Simulation summary

| compound | symmetry | method | remark | result | experiment |
|---|---|---|---|---|---|
| IrSb | P6<sub>3</sub>/mmc, No. 194 | r2SCAN+rVV10 | - | bulk modulus K 185 GPa | - |
| Pm-3m LiTl(100) on P21/c ZrO2(11-1) | - | r2SCAN+rVV10 | - | shortest distance across the interface 1.87 Å; interfacial dipole -0.273 eV | - |
| VB<sub>2</sub> (10-11)/CaMg<sub>2</sub>Sb<sub>2</sub> (0001) stack | - | r2SCAN+rVV10 | this method failed a lab check: work of separation | W<sub>sep</sub> 1.47 J/m² | - |
| ZnSe (110) contacted by Sr | - | DFT (r2SCAN) | - | interface energy -3.85 J/m² | - |
| pyrochlore yttrium hafnate | - | hybrid DFT (HSE06) | - | calculated energy band gap 4.80 eV | - |
| MnTe (0001)/rhombohedral Ga<sub>2</sub>O<sub>3</sub> (0001) heterostructure | - | r2SCAN+rVV10 with HSE06 band edges | - | hole barrier from the film into the substrate 1.13 eV; electron barrier from the substrate into the film -2.44 eV | - |
| Ca<sub>2</sub>SiO<sub>4</sub> (010)/CuGaS<sub>2</sub> (101) stack | - | r2SCAN+rVV10 | - | W<sub>sep</sub> 1.43 J/m²; shortest distance across the interface 1.84 Å; interfacial dipole -2.97 eV | - |
| Fe (110)/CuGaSe<sub>2</sub> (110) stack | - | r2SCAN+rVV10 | - | shortest distance across the interface 2.39 Å; interfacial dipole 0.747 eV | - |
| Cu (111)/AuBr (001) | - | r2SCAN+rVV10 with HSE06 band edges | this method failed a lab check: a barrier's change between two metals on one substrate | n-type Schottky barrier 1.27 eV; p-type Schottky barrier 1.23 eV | - |
| ZnSe (110) contacted by Au | - | r2SCAN with HSE06 band edges | this method failed a lab check: a barrier's change between two contacts on one III–V crystal; this method failed a lab check: a barrier's change between two nitrides or other such compounds on Si or Ge | n-type Schottky barrier 1.13 eV; p-type Schottky barrier 1.17 eV | Au on ZnSe: Schottky barrier for electrons = 1.36 eV (300 K, vacuum cleaved, photoresponse), Schottky barrier for holes = 1.34 eV (interface Fermi level relative to valence band maximum) |
| CaTi<sub>2</sub>O<sub>4</sub> (001)/RuAl (100) stack | - | r2SCAN+rVV10 | - | W<sub>sep</sub> 3.28 J/m²; shortest distance across the interface 2.00 Å; Φ(film) − Φ(substrate) -1.57 eV | - |
| MoSi<sub>2</sub>N<sub>4</sub>/In2Se3-tet vdW heterojunction | - | r2SCAN+rVV10 | - | E<sub>b</sub> 15.9 meV/Å^2; interlayer spacing 3.36 Å; interfacial dipole -0.107 eV | - |
| ScHf<sub>6</sub>N<sub>8</sub> | Fm-3m, No. 225 | DFT (r2SCAN) | - | formation energy per atom -1.93 eV/atom | - |
| PdS (001)/SnTe (100) heterostructure | - | r2SCAN+rVV10 with HSE06 band edges | - | hole barrier from the film into the substrate -1.32 eV; electron barrier from the substrate into the film -0.689 eV | - |
| delta′-Ti2N | I41/amd | DFT (r2SCAN) | - | bulk modulus K 193 GPa | - |
| trigonal Pr<sub>2</sub>O<sub>3</sub> (0001)/BP (110) stack, coincidence cell 3 | - | r2SCAN+rVV10 | - | W<sub>sep</sub> 1.15 J/m²; shortest distance across the interface 1.42 Å; interfacial dipole -1.53 eV | - |
| K<sub>2</sub>SnCl<sub>6</sub> (100)/SrPo (100) heterostructure | - | r2SCAN+rVV10 with HSE06 band edges | - | hole barrier from the film into the substrate -4.82 eV; electron barrier from the substrate into the film -2.62 eV | - |
| fcc cobalt | - | DFT (r2SCAN) | - | density 9.03 g/cm3; energy above the convex hull of competing phases 6 meV atom⁻¹; atomisation energy per atom 4.73 eV/atom; N(E<sub>F</sub>) 0.62 per eV per atom | density = 8.8 g/cm³ (fcc, 298 K), cohesive energy = 440 kJ/mol (fcc, heat of atomization at 298 K) |
| ZrSe<sub>3</sub> (001)/hexagonal CuAlO<sub>2</sub> (10-10) stack | - | r2SCAN+rVV10 | - | W<sub>sep</sub> 0.412 J/m²; shortest distance across the interface 2.80 Å; interfacial dipole -0.248 eV | - |
| Pt3Cr on amorphous HfO2 | - | DFT (r2SCAN) | a learned potential made the glass; this method failed a lab check: effective work function on HfO₂ | WF_eff 4.79 eV | - |
| MgO<sub>2</sub>H<sub>2</sub> (0001)/rhombohedral Al<sub>2</sub>O<sub>3</sub> (0001) stack | - | r2SCAN+rVV10 | - | W<sub>sep</sub> 1.23 J/m²; shortest distance across the interface 1.68 Å; interfacial dipole -3.93 eV | - |
| P63/mmc Nb2AlC(0001) on P-4m2 AlInP2(112) [zincblende (110)], fit 3 | - | r2SCAN+rVV10 | this method failed a lab check: work of separation | W<sub>sep</sub> 3.13 J/m² | - |
| PbBrF (001)/Ge (100) stack | - | r2SCAN+rVV10 | - | W<sub>sep</sub> 0.378 J/m²; shortest distance across the interface 3.61 Å; interfacial dipole 0.476 eV | - |
| Mg (0001)/LiO (0001) stack | - | r2SCAN+rVV10 | this method failed a lab check: work of separation | W<sub>sep</sub> 9.65 J/m² | - |
| bilayer InSiSe3 | - | r2SCAN+rVV10 | - | layer-breathing force constant per unit area (K<sub>z</sub>) 46.3 GPa/nm; tangential interface stiffness (K<sub>t</sub>) 11.4 GPa/nm; van der Waals gap (nucleus to nucleus) 3.26 Å | - |
| PdS<sub>2</sub> (001)/Si (110) stack, coincidence cell 2 | - | r2SCAN+rVV10 | - | W<sub>sep</sub> 1.13 J/m²; shortest distance across the interface 2.16 Å; interfacial dipole 0.0872 eV | - |
| ScSi (001)/LaNi<sub>2</sub> (100) stack, coincidence cell 4 | - | r2SCAN+rVV10 | - | shortest distance across the interface 2.25 Å | - |
| LaSeF (10-14)/CaSe (100) heterostructure, coincidence cell 2 | - | r2SCAN+rVV10 with HSE06 band edges | - | hole barrier from the film into the substrate -0.572 eV; electron barrier from the substrate into the film -0.970 eV | - |
| InP<sub>1−x</sub>Sb<sub>x</sub> (x = 0.125)/In<sub>0.4375</sub>Al<sub>0.5625</sub>As<sub>0.3125</sub>P<sub>0.1875</sub>Sb<sub>0.5</sub> heterojunction, (001) orientation, at the in-plane lattice constant of InP | - | HSE06+SOC | - | electron barrier from the first layer into the second layer 0.728 eV; hole barrier from the first layer into the second layer -0.358 eV; calculated band gap of the first layer 0.925 eV; calculated band gap of the second layer 1.30 eV | - |
| TaO<sub>2</sub> (100)/AlGaN<sub>2</sub> (100) [wurtzite (11-20)] stack | - | r2SCAN+rVV10 | this method failed a lab check: work of separation | W<sub>sep</sub> 3.03 J/m² | - |
| CoSi (100)/ScRh<sub>3</sub> (100) stack | - | r2SCAN+rVV10 | - | W<sub>sep</sub> 4.31 J/m²; shortest distance across the interface 2.22 Å; Φ(film) − Φ(substrate) -0.372 eV | - |
| Cmcm Ta3N5(110) on I41/a CaWO4(001) | - | r2SCAN+rVV10 with HSE06 band edges | - | hole barrier from the film into the substrate 2.87 eV; electron barrier from the substrate into the film -0.480 eV | - |